Y4Rh2Au (R-3m); HSE06 (remark: doubtful: it includes the strain energy of another functional's geometry); formation energy per atom -0.84 eV/atom
Ce4TeSe3Cl4 (I4mm, tetragonal); SevenNet-l3i5 (machine-learned potential); formation energy per atom -1.91 eV/atom